First-principles data

We ran r2SCAN on SrTa4O8 [Pmm2] and found that its bulk modulus K is 186 GPa.
We ran r²SCAN+rVV10 on MgGe2F6 [Pmn21] and found that its shear modulus μ is 23 GPa and its Young modulus is 55 GPa.
When ZnGa2TiN4 [I-42m] is calculated with HSE06, the E_form is -0.72 eV/atom.
When CuPd3O4 [Pmna] (temperature: 300) is calculated with HSE06 (remark: without scattering by spins), the highest principal lattice thermal conductivity at 300 K from the Peierls–Boltzmann equation with the HSE06 hybrid functional is 76.80 W/m·K, the orientation-averaged phonon thermal conductivity at 300 K excluding phonon-isotope scattering (BTE with the HSE06 hybrid functional) is 80.09 W/m·K, the a-axis lattice thermal conductivity at 300 K (BTE, HSE06) is 76.80 W/m·K, the bb component of the lattice thermal conductivity tensor at 300 K (BTE with HSE06 force constants) is 67.18 W/m·K and the phonon thermal conductivity along c at 300 K from Boltzmann transport calculations with the HSE06 hybrid functional is 75.40 W/m·K.
We ran phonons alone in PBEsol, with the spins held in order, at 300 K on Li3Mn4CoNi4Ge4 [P-43m] and found that its phonon contribution to the electrical resistivity at 300 K is 22.07 μΩ-cm and its mean free path of conduction electrons at 300 K limited by lattice vibrations alone is 9.9 nm.
We ran HSE06 with spin-orbit coupling on lead selenide (PbSe) [R-3m] and found that its bandgap calculated using HSE06 with SOC is 0.16 eV, its E_inv (HSE06, negative for inverted bands) is -0.18 eV and its HSE06 topological band gap is 0.16 eV.
We ran r²SCAN's bands fitted to HSE06's (with spin-orbit coupling) on GaGeAsTe [R3m] (temperature: 300, bands: hse06, carriers: electrons, doping: 19) and found that its HSE06+SOC band gap of the bands used is 0.50 eV.
When Na2YScSe4 [R-3m] is calculated with r2SCAN, the atomic volume is 24.3 Å³/atom.
We ran r2SCAN on TaFeB3 [Cmcm] and found that its E_form is -0.53 eV/atom.
We ran HSE06 on Si5C2N4 [P63cm] and found that its calculated direct gap Eg^dir is 4.75 eV, its crystal density is 3.12 g/cm3 and its energy above the convex hull of competing phases is 27 meV atom⁻¹.
We ran r²SCAN+U on Mg2VO3 [Immm] and found that its atomic volume is 9.6 Å³/atom.
We ran r2SCAN on LaYTi2O5S2 [P4/nmm] and found that its εs is 63.9.
When InS4 [I-4] is calculated with r2SCAN, the 58.4 nm reflectivity calculated with time-dependent DFT is 2.5 %, the 30.4 nm reflectivity calculated with time-dependent DFT is 0.06 %, the TD-DFT optical penetration depth δp at λ = 58.4 nm is 26.3 nm, the TD-DFT optical penetration depth δp at λ = 30.4 nm is 109.7 nm and the ratio of the absorption depth at 30.4 nm to that at 58.4 nm is 4.2.
When Zr2TiO6 [Pbcn] is calculated with r2SCAN, the calculated band-gap energy is 3.79 eV.
When PaGeTe [P4/nmm] is calculated with optB86b-vdW, the magnetic moment is 0.00 μB/atom.
When RuSe [P63/mmc] is calculated with HSE06, the calculated band-gap energy is 0.00 eV.
When ScPt2Al [P63/mmc] is calculated with r2SCAN, the calculated band-gap energy is 0.00 eV.
We ran PBEsol on Ni4Be4P [R3m] and found that its bulk modulus K is 182 GPa.
We ran r2SCAN on the (230) surface of ZnGaAlGeN4 [Pc] and found that its surface energy σ is 2.00 J m⁻².
When PaAs [Fm-3m] is calculated with r2SCAN, the crystal density is 10.52 g/cm3, the energy above the convex hull of competing phases is -166 meV atom⁻¹, the crystal binding energy relative to isolated atoms is 5.83 eV/atom and the total density of states (TDOS) at EF is 0.82 per eV per atom.
We ran r2SCAN on Mo2Be2C3 [P63/mmc] and found that its bulk modulus K is 303 GPa.
We ran a photodiode's simulation (drift-diffusion, with HSE06's gap and AMSET on r²SCAN's bands) on sillenite Bi12GeO20 (wavelength: 248, thickness: 2000, diameter: 50, bias: 3, gap: HSE06, bands: semilocal) and found that its photodiode 3 dB bandwidth is 0.86 GHz, its QE (λ = 248 nm) is 100 %, its product of 3 dB bandwidth and QE is 0.86 GHz and its saturation photocurrent density is 155.8 A/cm².
We ran r2SCAN on BaLa2NbN4F [I4/mcm] and found that its E_form is -1.92 eV/atom.
When KAgTa2Si4O14 [P21] is calculated with r2SCAN, the E_form is -2.82 eV/atom.
We ran HSE06 on WNF [P63mc] and found that its calculated band-gap energy is 0.00 eV.
When ThSi2-type barium digermanide (spin-orbit: if heavy) is calculated with r2SCAN, the logarithmic average phonon frequency ω_log in r2SCAN, including any spin-orbit correction is 10.3 meV, the clean-limit London penetration depth (r2SCAN, with any spin-orbit correction) is 98 nm, the superconducting coherence length in the clean limit is 66 nm, the relative spread of the superconducting gap over the Fermi surface (r2SCAN, with any SOC correction) is 31 % and the λep⟨(ħω)²⟩ in r²SCAN, including any correction for spin–orbit coupling is 126 meV².
We ran HSE06 on AlSi2P [R3m] and found that its atomic volume is 20.4 Å³/atom.
We ran r2SCAN on Cs6Sn43H6 [R32] and found that its bulk modulus K is 27 GPa.
We ran AMSET without the carriers' screening of phonons (r²SCAN's bands fitted to HSE06's, with spin-orbit coupling) on BeCdSi2P4 [I-4] and found that its μn at 600 K from AMSET is 115 cm2/V·s, its AMSET power factor at 600 K and optimal electron doping is 43.3 μW/(cm K²), its Seebeck coefficient calculated with AMSET at 600 K and an electron concentration of 10¹⁹ cm⁻³ is -409 uV/K, its maximum figure of merit zT under electron doping at 600 K using an assumed lattice thermal conductivity is 1.36, its second-best-axis μn at 600 K computed with AMSET is 100 cm2/V·s and its electron POP scattering rate at 600 K (undoped crystal) is 27.6 per ps.
We ran r2SCAN on Cu5Te4 [Pmm2] (wavelength: 633, thickness: 10) and found that its smallest principal plasma frequency ħω_p is 2.58 eV, its ratio of the two largest principal plasma energies (smaller/larger) is 0.97, its width of the transparency window above the lowest plasmon is 0.00 eV, its optical reflectance for 633 nm light is 46 %, its −Re(ε)/Im(ε) at a wavelength of 633 nm is 0.60 and its lightness in CIE L*a*b* colour space is 53.
When TlCu2VTe4 [Cc] is calculated with r²SCAN+rVV10, the magnetic moment is 0.00 μB/atom.
When DyCu2Al2 [I4/mmm] is calculated with PBEsol, the atomic volume is 16.7 Å³/atom.